Calculated properties

the reaction Al(CH3)3* → Al(CH3)2* + CH3* on Al-terminated RuAl(100) precovered with 1.9 dmbd per nm², 1.61 nm² cell, dmbd: 2,3-dimethylbutadiene
functional: harmonic transition-state theory on optB88-vdW//rev-vdW-DF2
remark: the same calculation in rev-vdW-DF2 missed its lab check on clean surfaces' barriers; the program warned about an electronic state
common logarithm of the rate constant of the back reaction in s⁻¹ per site, at 300 °C and unit coverages: 2.2

Ge–H bond of GeH<sub>2</sub>(SiH<sub>3</sub>)–H, a SiGe cluster model, cleaved by HF with H<sub>3</sub>O⁺ in water, direct mechanism with no adduct intermediate, 3 additional explicit waters, preformed etchant complex at 1 mol/L
functional: DLPNO-CCSD(T)/CBS//B3LYP-D4 plus ωB97M-V/SMD solvation
remark: this method missed its lab check; the change with temperature is unreliable; ωB97M-V's barriers for Ge and SiGe are far above those from measured etch rates
base-10 logarithm of the per-bond Eyring rate in s⁻¹ at 80 °C and a pre-associated etchant concentration of 1 mol L⁻¹: -10.5

β-Si<sub>3</sub>N<sub>4</sub>(0001) with Cl and NH coverages of 6.0 and 6.0 nm⁻², recoil ejection of SiCl from the surface, one trajectory at 0 K in a 1.50 nm² cell, SiCl recoiling as a unit along the outward normal with 33.22 eV, with 3 Si-N bonds to the surface and Si 1.80 Å under the highest atom, departing fragment: kicked atoms with clinging ligands, less any broken away
functional: r2SCAN molecular dynamics
F<sub>restore</sub> on the departing fragment, t = 43.42 fs: 3.12 eV/Å
F<sub>restore</sub> on the departing fragment, t = 50.99 fs: 2.68 eV/Å
F<sub>restore</sub> on the departing fragment, t = 58.83 fs: 1.61 eV/Å
F<sub>restore</sub> on the departing fragment, t = 101.38 fs: 0.50 eV/Å
F<sub>restore</sub> on the departing fragment, t = 119.38 fs: 0.20 eV/Å

m-hafnia, Lu dopant on a Hf site (Lu<sub>Hf</sub>), charge 0, spin 1/2, about C1 symmetry, nucleus: Hf with 7 O at 2.04 to 2.20 Å, 2.11 Å from the atom with the most spin
functional: PBEsol on HSE06 geometries
remark: a lower, rearranged state exists
net spin within the atom's Voronoi cell: -0.011 electrons

4H-SiC in P63mc, O on C's site next to a vacancy of C, on the hexagonal site of C and the quasi-cubic site of C, net spin 0 μB at charge +2 and 1 μB at charge +1
functional: DD-r2SCAN
remark: from an extrapolated curve; such barriers missed their lab check, and real ones can be far lower
classical thermal barrier for electron capture from the 1D configuration-coordinate model, starting charge state +2: 1.22 eV

InAlP2 in P-4m2, H on P's site, with the pure elements as reservoirs
functional: r2SCAN with HSE06 band edges
remark: not checked against measurements
midgap formation energy: 2.97 eV
preferred defect charge q with the electron chemical potential at mid-gap: 0.00 e

single Nb atom adsorbed at a close-packed step of V(110)
functional: r2SCAN+rVV10
remark: this method missed its lab check on metal adatoms
adsorption energy at the step foot, relative to the free atom (negative = bound): -6.376 eV

SiHMe3 adsorbed on hydroxylated wurtzite ZnO(10-10), with 3.0 terminal OH, 3.0 bridging OH and 3.0 H2O per nm², non-dissociative adsorption, θ = 0.75 nm⁻²
functional: r2SCAN+rVV10
min. nonbonded d(H···Zn), H in adsorbate, Zn in surface: 2.82 Å